formula & system & method & remark & result \\
\hline
O vacancy in the vicinity of the a-InGa$_3$Zn$_2$O$_8$/a-Al$_2$O$_3$ interface & mixed Ga/Zn coordination (2 Ga, 2 Zn), 5.0 Å inside a-InGa$_3$Zn$_2$O$_8$ from interface 2 & r2SCAN meta-GGA & one site in one model; a metastable level in HSE06; the glass itself may hold the carrier; the same calculation in HSE06 missed its lab check & transition level above valence band of amorphous InGa3Zn2O8 (+1/0) 1.57 eV \\
O vacancy in the vicinity of the a-InGa$_3$Zn$_2$O$_8$/a-HfO$_2$ interface & site in the amorphous InGa$_3$Zn$_2$O$_8$ film, 0.7 Å off interface 1, bonds to 1 gallium, 1 hafnium and 1 zinc & r2SCAN meta-GGA & one site in one model; one charge is only metastable; a nearby site is lower; a lower state of another sort isn't counted; includes a wider rearrangement of the stack; not converged with the cell's size; a lower structure may be missing; the same calculation in HSE06 missed its lab check & transition level above valence band of amorphous InGa3Zn2O8 (+2/+1) 2.78 eV \\